| formula | theory | remark | result |
|---|---|---|---|
| one N atom on free-standing monolayer 1H-MoS2 with two S vacancies, one in each face and as close as they can be | r²SCAN+rVV10 | r2SCAN+rVV10 missed the one such barrier measured; bonds of the sheet break open | energy at the permeation saddle point (free-atom limit taken as zero) -6.36 eV; energy relative to ½ N<sub>2</sub> at the transition state for passing through -1.58 eV; saddle-point energy for passage through the sheet, relative to the pristine-sheet adatom -5.24 eV |
| one Se atom on unsupported monolayer graphene containing a six-atom ring vacancy with substitutional O at its 6 edge sites | r²SCAN+rVV10 | not checked against measurements; roughly relaxed, and needn't be a minimum or a saddle | energy with respect to the isolated atom, constrained at the neck of the widest channel 0.14 eV |
| single Se atom on a pristine freestanding 1H-MoS<sub>2</sub> monolayer | rev-vdW-DF2 on r²SCAN+rVV10 geometries | r2SCAN+rVV10 missed the one such barrier measured; bonds of the sheet break open; the guest pulls one of the sheet's atoms from its place; partly strain, at r2SCAN+rVV10's lattice constant | energy at the permeation saddle point (free-atom limit taken as zero) 4.96 eV |
| one Cl atom on suspended graphene containing a double vacancy with its 4 rim C atoms replaced by N | HSE06-D3(BJ) on r²SCAN+rVV10 geometries | r2SCAN+rVV10 missed the one such barrier measured; partly strain, at r2SCAN+rVV10's lattice constant | energy at the permeation saddle point (free-atom limit taken as zero) 2.70 eV; energy relative to ½ Cl<sub>2</sub> at the transition state for passing through 4.02 eV; saddle-point energy for passage through the sheet, relative to the pristine-sheet adatom 3.38 eV |
| one C atom on free-standing graphene with a divacancy whose 4 rim atoms are replaced by N | r²SCAN+rVV10 | r2SCAN+rVV10 missed the one such barrier measured; changing places with one of the sheet's atoms may be far easier | energy at the permeation saddle point (free-atom limit taken as zero) -5.26 eV; saddle-point energy for passage through the sheet, relative to the pristine-sheet adatom -4.26 eV |
| one Sr adatom on free-standing monolayer 1H-MoS<sub>2</sub> with three vacant S columns around one ring | rev-vdW-DF2 on r²SCAN+rVV10 geometries | the same calculation in r2SCAN+rVV10 missed its lab check | ΔE<sub>TS</sub> for atom permeation, referenced to the gas-phase atom 0.11 eV; saddle-point energy for permeation through the sheet, relative to an adatom on the pristine sheet 1.42 eV |
| one S atom on free-standing pristine graphene | r²SCAN+rVV10 | r2SCAN+rVV10 missed the one such barrier measured; bonds of the sheet break open | energy at the permeation saddle point (free-atom limit taken as zero) 9.02 eV |
| Re single atom + V_S(top) in free-standing 1T-SnS<sub>2</sub> monolayer | RPBE on r²SCAN+rVV10 geometries | the same calculation in r2SCAN+rVV10 missed its lab check | ΔE<sub>TS</sub> for atom permeation, referenced to the gas-phase atom -3.18 eV; saddle-point energy for permeation through the sheet, relative to an adatom on the pristine sheet 1.27 eV |
| one B atom on free-standing monolayer h-BN with a four-atom hole (one B and its three neighbours) | r²SCAN+rVV10 | not checked against measurements; roughly relaxed, and needn't be a minimum or a saddle | energy with respect to the isolated atom, constrained at the neck of the widest channel -0.07 eV |
| one hydrogen atom on free-standing monolayer hexagonal BN with a B monovacancy whose 3 surrounding atoms are replaced by O | RPBE-D3(0) on r²SCAN+rVV10 geometries | r2SCAN+rVV10 missed the one such barrier measured; partly strain, at r2SCAN+rVV10's lattice constant | energy at the permeation saddle point (free-atom limit taken as zero) 1.05 eV; energy relative to ½ H<sub>2</sub> at the transition state for passing through 3.33 eV; saddle-point energy for passage through the sheet, relative to the pristine-sheet adatom 1.10 eV |
| Ca single atom + V_S(top) in free-standing 1T-SnS<sub>2</sub> monolayer | r²SCAN+rVV10 | this method missed its lab check | ΔE<sub>TS</sub> for atom permeation, referenced to the gas-phase atom -3.11 eV; energy at the through-sheet saddle point with respect to bulk calcium -0.87 eV; saddle-point energy for permeation through the sheet, relative to an adatom on the pristine sheet 1.00 eV |
| one Cl atom on free-standing monolayer h-BN with a four-atom hole (one N and its three neighbours) whose 6 rim atoms are replaced by O | RPBE-D3(0) on r²SCAN+rVV10 geometries | r2SCAN+rVV10 missed the one such barrier measured; partly strain, at r2SCAN+rVV10's lattice constant | energy at the permeation saddle point (free-atom limit taken as zero) 1.15 eV; energy relative to ½ Cl<sub>2</sub> at the transition state for passing through 2.45 eV; saddle-point energy for passage through the sheet, relative to the pristine-sheet adatom 1.77 eV |